Computed values

compound & symmetry & system & theory & result \\
\hline
Na$_{2}$MnSiSe$_{4}$ & P-4, No. 81 & -0.5% biaxial strain in the (100) plane & GGA-PBEsol & largest single-site spin moment (m$_{max}$) 4.029 μB; E(ε) − E(0) 0.256 meV per atom; ⟨σ$_{∥}$⟩ (tension positive) -0.214 GPa \\
Ta$_{2}$NbMo$_{3}$ & R-3m, No. 166 & - & HSE & K$_{0}$ 241 GPa \\